Calculated properties

Formula	Space group	System	Theory	Remark	Result
Ga$_2$O$_3$ (amorphous)	-	Ga atom (neighbours O at 1.81, 1.85, 1.87 and 1.88 Å; nearest metal Ga at 2.81 Å; 2.11 Å from the defect) at an O vacancy (charge +2; the missing O was bonded to 3 Ga; nearest metals Ga at 2.1 Å, Ga at 2.2 Å, Ga at 3.0 Å, Ga at 3.1 Å and Ga at 3.3 Å)	LAK ΔSCF on r2SCAN geometries	not checked against measurements; a learned potential made the glass; without the cell's charged background, about 0.2 eV higher per unit of positive charge	core-level Ga 2p binding-energy shift (relative to its element's mean in the defect-free film) 0.61 eV
MgO	-	Ga$_\text{Mg}$–Na$_\text{Mg}$ center, charge 0, atom: Ga with 6 O at 2.00 to 2.07 Å, part of the defect	r2SCAN ΔSCF	such values missed their lab check, which had only other elements	core-level Ga 2p binding-energy shift (relative to Ga on Mg's site at charge +1) -0.42 eV; initial-state part of the Ga 2p shift (relative to Ga on Mg's site at charge +1) -0.42 eV; final-state (screening) part of the Ga 2p shift (relative to Ga on Mg's site at charge +1) 0.00 eV
amorphous Ga-Zn-O with Ga:Zn = 5:1	-	Ga atom (with a share of the trapped electrons; neighbours O at 1.84, 1.91 and 1.94 Å; nearest metal Ga at 2.40 Å; 3.2 Å from the defect) at interstitial H (charge -1; as a hydroxyl; nearest metals Ga at 2.5 Å, Ga at 2.8 Å, Ga at 2.8 Å, Ga at 2.8 Å and Zn at 3.2 Å)	r2SCAN ΔSCF	not checked against measurements; a learned potential made the glass; metals trap two of the electrons; without the cell's charged background, about 0.2 eV higher per unit of positive charge	core-level Ga 2p binding-energy shift (relative to its element's mean in the defect-free film) -0.41 eV
amorphous indium gallium zinc oxide with an atomic ratio of In:Ga:Zn = 1:4:1	-	Ga atom (with a share of the trapped electrons; neighbours O at 1.89, 1.90 and 1.93 Å; nearest metal In at 2.76 Å; 2.39 Å from the defect) at interstitial H (charge -1; as a hydroxyl; nearest metals Ga at 2.4 Å, Zn at 2.4 Å, Ga at 2.5 Å, Ga at 2.5 Å and In at 2.8 Å)	r2SCAN ΔSCF	not checked against measurements; a learned potential made the glass; metals trap two of the electrons, and in HSE06 such forms are almost never as stable as charge +1; without the cell's charged background, about 0.2 eV higher per unit of positive charge	core-level Ga 2p binding-energy shift (relative to its element's mean in the defect-free film) -0.34 eV
amorphous indium gallium zinc oxide with an atomic ratio of In:Ga:Zn = 2:1:1	-	nearest metal to an H on metal at interstitial H (charge -1)	r2SCAN ΔSCF	not checked against measurements; a learned potential made the glass; without the cell's charged background, about 0.2 eV higher per unit of positive charge; some sites include a lasting rearrangement of the glass; most sites probably have a lower form	core-level Ga 2p binding-energy shift (relative to its element's mean in the defect-free film, mean over 8 sites where that is Ga) -0.13 eV; core-level Ga 2p binding-energy shift (relative to its element's mean in the defect-free film, lowest of 8 sites where that is Ga) -0.83 eV; core-level Ga 2p binding-energy shift (relative to its element's mean in the defect-free film, highest of 8 sites where that is Ga) 0.28 eV
amorphous In-Ga-O with In:Ga = 1:5	-	Ga atom (neighbours O at 1.81, 1.82, 1.89 and 1.95 Å; nearest metal In at 3.16 Å; 2.56 Å from the defect) at interstitial H (charge +1; as a hydroxyl; nearest metals Ga at 2.4 Å, Ga at 2.5 Å, Ga at 2.6 Å, In at 2.8 Å and Ga at 2.8 Å)	r2SCAN ΔSCF	not checked against measurements; a learned potential made the glass; without the cell's charged background, about 0.2 eV higher per unit of positive charge	core-level Ga 2p binding-energy shift (relative to its element's mean in the defect-free film) 0.37 eV
amorphous In-Ga-Zn oxide (In:Ga:Zn = 2:3:1)	-	Ga atom (with a share of the trapped electrons; neighbours O at 1.90, 1.93 and 1.95 Å; nearest metal In at 2.60 Å; 1.97 Å from the defect) at an O vacancy holding one H (charge -1; as H on metal; the missing O was bonded to 1 In, 2 Ga and 1 Zn; nearest metals In at 1.6 Å, Ga at 2.0 Å, Ga at 2.1 Å, Zn at 2.7 Å and Ga at 3.5 Å)	HSE06 ΔSCF on r2SCAN geometries	not checked against measurements; a learned potential made the glass; it may ionize in a larger cell; metals trap two of the electrons, and in HSE06 such forms are almost never as stable as charge +1; without the cell's charged background, about 0.2 eV higher per unit of positive charge	core-level Ga 2p binding-energy shift (relative to its element's mean in the defect-free film) -1.02 eV
GaP	-	Te$_\text{P}$–H$_\text{i}$ center, charge 0, atom: Ga with 1 H at 1.62 Å, 3 P at 2.34 Å and 1 Te at 3.03 Å, 1.6 Å from the defect	HSE06 ΔSCF on r2SCAN geometries	such values missed their lab check, which had only other elements; one k-point can split like atoms by about 0.3 eV	core-level Ga 2p binding-energy shift (relative to the perfect crystal) -0.47 eV
InGaZnO$_4$ (amorphous)	-	Ga atom (with a share of the trapped electrons; neighbours O at 1.91, 1.98 and 1.98 Å; nearest metal Ga at 2.54 Å; 1.79 Å from the defect) at an O vacancy holding one H (charge -1; as H on metal; the missing O was bonded to 1 In and 2 Ga; nearest metals Ga at 1.7 Å, Ga at 1.8 Å, In at 2.4 Å, Zn at 2.8 Å and Zn at 3.2 Å)	LAK ΔSCF on r2SCAN geometries	not checked against measurements; a learned potential made the glass; metals trap two of the electrons, and in HSE06 such forms are almost never as stable as charge +1; without the cell's charged background, about 0.2 eV higher per unit of positive charge	core-level Ga 2p binding-energy shift (relative to its element's mean in the defect-free film) -0.31 eV
amorphous In-Ga-Zn oxide (In:Ga:Zn = 3:1:1)	-	Ga atom (with a share of the trapped electrons; neighbours O at 1.84, 1.84 and 1.89 Å; nearest metal In at 2.74 Å; 1.67 Å from the defect) at an O vacancy with one H 3.6 Å away (charge -1; as H on metal; the missing O was bonded to 3 In; the metals nearest to the vacant site are Ga at 1.7 Å, In at 1.7 Å, In at 2.3 Å, In at 3.1 Å and In at 3.1 Å)	LAK ΔSCF on r2SCAN geometries	not checked against measurements; a learned potential made the glass; it may ionize in a larger cell; metals trap two of the electrons, and in HSE06 such forms are almost never as stable as charge +1; without the cell's charged background, about 0.2 eV higher per unit of positive charge	core-level Ga 2p binding-energy shift (relative to its element's mean in the defect-free film) -0.77 eV
amorphous In-Ga-O with In:Ga = 1:2	-	Ga atom (neighbours O at 1.88, 1.89, 1.93 and 2.16 Å; H at 1.61 Å; nearest metal In at 2.99 Å; 1.61 Å from the defect) at an O vacancy holding two H (charge 0; as two H on metals; the missing O was bonded to 3 Ga; nearest metals Ga at 1.9 Å, Ga at 2.3 Å, Ga at 2.7 Å, Ga at 3.0 Å and Ga at 3.3 Å)	LAK ΔSCF on r2SCAN geometries	not checked against measurements; a learned potential made the glass; includes a lasting rearrangement of the glass	core-level Ga 2p binding-energy shift (relative to its element's mean in the defect-free film) -0.32 eV
amorphous In-Ga-O with In:Ga = 2:1	-	Ga atom (with a share of the trapped electrons; neighbours O at 1.93, 1.94, 2.02 and 2.04 Å; nearest metal In at 2.80 Å; 3.29 Å from the defect) at interstitial H (charge -1; as a hydroxyl; nearest metals Ga at 2.5 Å, In at 2.7 Å, In at 2.8 Å, In at 3.0 Å and In at 3.1 Å)	r2SCAN ΔSCF	not checked against measurements; a learned potential made the glass; it may ionize in a larger cell; metals trap two of the electrons, and in HSE06 such forms are almost never as stable as charge +1; includes a lasting rearrangement of the glass; without the cell's charged background, about 0.2 eV higher per unit of positive charge	core-level Ga 2p binding-energy shift (relative to its element's mean in the defect-free film) -0.57 eV
amorphous Ga-Zn-O with Ga:Zn = 2:1	-	Ga atom (with a share of the trapped electrons; neighbours O at 1.89, 1.89 and 1.94 Å; nearest metal Ga at 2.43 Å; 1.22 Å from the defect) at an O vacancy holding one H (charge -1; as H on metal; the missing O was bonded to 3 Ga; nearest metals Ga at 1.2 Å, Ga at 1.8 Å, Ga at 2.8 Å, Ga at 2.9 Å and Zn at 3.5 Å)	HSE06 ΔSCF on r2SCAN geometries	not checked against measurements; a learned potential made the glass; metals trap two of the electrons; without the cell's charged background, about 0.2 eV higher per unit of positive charge	core-level Ga 2p binding-energy shift (relative to its element's mean in the defect-free film) -0.50 eV
GaN	-	As$_\text{N}$–Li$_\text{i}$ center, charge +1, atom: Ga with 3 N at 1.89 to 1.99 Å, 1 As at 2.28 Å and 1 Li at 2.36 Å, 2.3 Å from the defect	r2SCAN ΔSCF	such values missed their lab check, which had only other elements	core-level Ga 2p binding-energy shift (relative to the perfect crystal) 0.50 eV; initial-state part of the Ga 2p shift (relative to the perfect crystal) 0.79 eV; final-state (screening) part of the Ga 2p shift (relative to the perfect crystal) -0.29 eV
amorphous indium gallium zinc oxide with an atomic ratio of In:Ga:Zn = 3:1:2	-	Ga atom (with a share of the trapped electrons; neighbours O at 1.91, 1.91 and 1.93 Å; nearest metal Zn at 2.42 Å; 1.98 Å from the defect) at an O vacancy holding one H (charge -1; as H on metal; the missing O was bonded to 1 In, 1 Ga and 2 Zn; nearest metals Ga at 2.0 Å, Zn at 2.1 Å, Zn at 2.1 Å, In at 2.5 Å and Ga at 3.3 Å)	HSE06 ΔSCF on r2SCAN geometries	not checked against measurements; a learned potential made the glass; it may ionize in a larger cell; metals trap two of the electrons, and in HSE06 such forms are almost never as stable as charge +1; without the cell's charged background, about 0.2 eV higher per unit of positive charge	core-level Ga 2p binding-energy shift (relative to its element's mean in the defect-free film) -0.68 eV
Al2O3 on Al0.25Ga0.75N(0001)	-	Ga atom (bonded to 3 N at 1.97 to 2.02 Å; 1.9 Å from the defect's centre; 3.4 Å into the Al0.25Ga0.75N from the interface at the Ga face (0001) of Al0.25Ga0.75N) at an N vacancy (charge 0; spin moment 1 μB; 4.0 Å into the Al0.25Ga0.75N from the interface at the Ga face (0001) of Al0.25Ga0.75N) in a stack	r2SCAN ΔSCF on HSE06 geometries	atoms' shifts narrowly missed their lab check; one small model of the interface; the glass has partly ordered; the mean of any spin-split line	core-level Ga 2p binding-energy shift (relative to the same atom without the defect) -0.41 eV
rutile GeO2	P42/mnm	Ga on Ge's site next to Si on Ge's site, charge -1, atom: Ga with 6 O at 1.95 Å, part of the defect	HSE06 ΔSCF on r2SCAN geometries	such values missed their lab check, which had only other elements	core-level Ga 2p binding-energy shift (relative to Ga on Ge's site at charge -1) 0.07 eV
amorphous Ga-Zn oxide (Ga:Zn = 1:1)	-	Ga atom (with a share of the trapped electrons; neighbours O at 1.80 and 1.90 Å; H at 2.14 Å; nearest metal Zn at 2.35 Å; 1.85 Å from the defect) at an O vacancy holding one H (charge -1; as H on metal; the missing O was bonded to 2 Ga and 1 Zn; nearest metals Ga at 1.8 Å, Ga at 1.8 Å, Zn at 2.4 Å, Zn at 3.0 Å and Zn at 3.3 Å)	HSE06 ΔSCF on r2SCAN geometries	not checked against measurements; a learned potential made the glass; metals trap two of the electrons; without the cell's charged background, about 0.2 eV higher per unit of positive charge	core-level Ga 2p binding-energy shift (relative to its element's mean in the defect-free film) -0.58 eV
amorphous In-Ga oxide (In:Ga = 3:1)	-	Ga atom (neighbours O at 1.89, 1.90, 1.92, 2.10 and 2.19 Å; H at 1.88 Å; nearest metal Ga at 3.03 Å; 1.88 Å from the defect) at an O vacancy holding one H (charge -1; as H on metal; the missing O was bonded to 3 In and 1 Ga; nearest metals In at 1.9 Å, In at 2.0 Å, Ga at 2.1 Å, In at 2.7 Å and Ga at 3.7 Å)	HSE06 ΔSCF on r2SCAN geometries	not checked against measurements; a learned potential made the glass; it may ionize in a larger cell; metals trap two of the electrons, and in HSE06 such forms are almost never as stable as charge +1; without the cell's charged background, about 0.2 eV higher per unit of positive charge	core-level Ga 2p binding-energy shift (relative to its element's mean in the defect-free film) -0.03 eV
amorphous In-Ga-Zn oxide (In:Ga:Zn = 1:2:1)	-	Ga atom (with a share of the trapped electrons; neighbours O at 1.89, 1.93 and 1.98 Å; nearest metal In at 2.60 Å; 2.78 Å from the defect) at interstitial H (charge -1; as a hydroxyl; nearest metals Zn at 2.3 Å, Zn at 2.4 Å, Zn at 2.6 Å, Ga at 2.8 Å and Ga at 3.5 Å)	HSE06 ΔSCF on r2SCAN geometries	not checked against measurements; a learned potential made the glass; metals trap two of the electrons, and in HSE06 such forms are almost never as stable as charge +1; includes a lasting rearrangement of the glass; without the cell's charged background, about 0.2 eV higher per unit of positive charge	core-level Ga 2p binding-energy shift (relative to its element's mean in the defect-free film) -0.09 eV
Si3N4 on the polar faces of Al0.25Ga0.75N	-	Ga atom (bonded to 3 N at 1.89 Å; 4.4 Å from the defect's centre; 1.0 Å into the Al0.25Ga0.75N from the interface at the metal face (0001) of Al0.25Ga0.75N) at interstitial H (charge +1; 1.8 Å into the amorphous Si3N4 from the interface at the metal face (0001) of Al0.25Ga0.75N) in a stack	PBEsol ΔSCF on HSE06 geometries	atoms' shifts narrowly missed their lab check; one small model of the interface; includes a wider rearrangement of the stack; a bond of the stack has broken	core-level Ga 2p binding-energy shift (relative to the same atom without the defect) 1.12 eV; initial-state part of the Ga 2p shift (relative to the same atom without the defect) 1.11 eV; final-state (screening) part of the Ga 2p shift (relative to the same atom without the defect) 0.01 eV
amorphous In-Ga-Zn oxide (In:Ga:Zn = 1:3:6)	-	Ga atom (with a share of the trapped electrons; neighbours O at 1.91, 1.93 and 1.96 Å; nearest metal Zn at 2.55 Å; 1.65 Å from the defect) at an O vacancy with one H 2.5 Å away (charge -1; as H on metal; the missing O was bonded to 1 Ga and 2 Zn; the metals nearest to the vacant site are Zn at 1.3 Å, Ga at 1.7 Å, Ga at 2.8 Å, Zn at 2.9 Å and Zn at 3.4 Å)	LAK ΔSCF on r2SCAN geometries	not checked against measurements; a learned potential made the glass; metals trap two of the electrons, and in HSE06 such forms are almost never as stable as charge +1; without the cell's charged background, about 0.2 eV higher per unit of positive charge	core-level Ga 2p binding-energy shift (relative to its element's mean in the defect-free film) -0.48 eV
Ga-terminated GaSb(001)/Al$_2$O$_3$ heterostructure	-	Ga atom (bonded to 3 O at 1.97 to 2.15 Å and 2 Sb at 2.68 to 2.73 Å; 0.5 Å into the GaSb from the interface) in a stack	HSE06 ΔSCF	atoms' shifts narrowly missed their lab check; one small model of the interface	core-level Ga 2p binding-energy shift (relative to the mean line inside the GaSb) 0.81 eV
4H-SiC	-	As$_\text{Si}$–Ga$_\text{Si}$ center, 4H polytype, charge 0, on the Si site with 4 C at 1.88 to 1.89 Å and the Si site with 4 C at 1.89 to 1.90 Å, atom: Ga with 4 C at 1.99 to 2.01 Å, part of the defect	HSE06 ΔSCF on r2SCAN geometries	such values missed their lab check, which had only other elements	core-level Ga 2p binding-energy shift (relative to Ga on Si's site at charge -1) 0.44 eV
pseudomorphic Al0.25Ga0.75N on GaN(0001)	-	Ga atom (bonded to 3 N at 1.96 to 2.00 Å; 1.9 Å from the defect's centre; 0.9 Å into the Al0.25Ga0.75N from the interface at the N face (000-1) of GaN) at an N vacancy (charge 0; spin moment 1 μB; 1.6 Å into the Al0.25Ga0.75N from the interface at the N face (000-1) of GaN) in a stack	HSE06 ΔSCF	atoms' shifts narrowly missed their lab check; one small model of the interface; the alloy is an ordered stand-in; the mean of any spin-split line	core-level Ga 2p binding-energy shift (relative to the same atom without the defect) -0.30 eV
GaAs	-	Bi$_\text{Ga}$ defect, charge +2, atom: Ga with 4 As at 2.44 to 2.48 Å, 4.1 Å from the defect	PBEsol ΔSCF on r2SCAN geometries	such values missed their lab check, which had only other elements; one k-point can split like atoms by about 0.3 eV	core-level Ga 2p binding-energy shift (relative to the perfect crystal) 0.47 eV
SiO$_2$/GaN structure with polar interfaces	-	Ga atom (bonded to 3 N at 1.98 to 2.02 Å; 3.0 Å from the defect's centre; 0.6 Å into the GaN from the interface at the Ga face (0001) of GaN) at an O vacancy with added F (charge 0; spin moment 1 μB; 1.0 Å into the amorphous SiO2 from the interface at the Ga face (0001) of GaN) in a stack	HSE06 ΔSCF	atoms' shifts narrowly missed their lab check; one small model of the interface; the mean of any spin-split line	core-level Ga 2p binding-energy shift (relative to the same atom without the defect) -1.00 eV
amorphous SiO$_2$ on an amorphous InGaZnO$_4$ substrate (structural model 2)	-	Ga atom (bonded to 4 O at 1.80 to 1.89 Å; 3.4 Å from the defect's centre; 3.4 Å into the amorphous InGaZnO4 from the interface) at an O vacancy with added F (charge +1; 4.0 Å into the amorphous InGaZnO4 from the interface) in a stack	HSE06 ΔSCF	atoms' shifts narrowly missed their lab check; one small model of the interface; includes a wider rearrangement of the stack; atoms move off their sites	core-level Ga 2p binding-energy shift (relative to the same atom without the defect) 0.32 eV
amorphous Al$_2$O$_3$ on the ($\bar{2}$01) surface of β-Ga$_2$O$_3$	-	Ga atom (bonded to 5 O at 1.90 to 2.04 Å; 2.2 Å from the defect's centre; 2.3 Å into the β-Ga2O3 from the interface) at an O vacancy (charge +2; 0.8 Å into the β-Ga2O3 from the interface) in a stack	HSE06 ΔSCF	atoms' shifts narrowly missed their lab check; one small model of the interface; the glass has partly ordered; includes a wider rearrangement of the stack	core-level Ga 2p binding-energy shift (relative to the mean line inside the β-Ga2O3 without the defect) 0.91 eV
Si$_3$N$_4$/GaN structure with polar interfaces	-	Ga atom (bonded to 3 N at 1.92 to 1.93 Å; 2.0 Å from the defect's centre; 5.9 Å into the GaN from the interface at the Ga face (0001) of GaN) at an N vacancy (charge +1; 6.0 Å into the GaN from the interface at the N face (000-1) of GaN) in a stack	PBEsol ΔSCF on HSE06 geometries	atoms' shifts narrowly missed their lab check; one small model of the interface	core-level Ga 2p binding-energy shift (relative to the mean line inside the GaN without the defect) 0.53 eV; initial-state part of the Ga 2p shift (relative to the mean line inside the GaN without the defect) 0.95 eV; final-state (screening) part of the Ga 2p shift (relative to the mean line inside the GaN without the defect) -0.42 eV
amorphous Ga-Zn-O with Ga:Zn = 1:2	-	Ga atom (neighbours O at 1.83, 1.87, 1.89 and 1.93 Å; nearest metal Zn at 2.76 Å), melt-quench model no. 7, without defects	LAK ΔSCF on r2SCAN geometries	not checked against measurements; a learned potential made the glass	core-level Ga 2p binding-energy shift (relative to its element's mean in the defect-free film) 0.42 eV
all-amorphous Al$_2$O$_3$-on-InGa$_3$Zn$_2$O$_8$ stack	-	Ga atom (bonded to 5 O at 1.86 to 2.04 Å; 2.8 Å from the defect's centre; 1.0 Å into the amorphous InGa3Zn2O8 from the interface) at interstitial O (charge 0; 0.9 Å into the amorphous InGa3Zn2O8 from the interface) in a stack	HSE06 ΔSCF	atoms' shifts narrowly missed their lab check; one small model of the interface	core-level Ga 2p binding-energy shift (relative to the same atom without the defect) 0.17 eV